We ran DFT (r2SCAN) on S diffusion along the coincidence interface of Rh(111) with bcc Ta(110) (matched at 6:5 surface cells, rotated by 19.5°, Ta strained by -0.4% and -2.4%) (remark: this method missed its lab check; an idealized interface; may depend on the cell's width; metastable, as the host can rebuild around the defect) and found that its relative energy of the substitutional S–vacancy pair on Rh sites, referenced to the most stable S state there is 0.75 eV.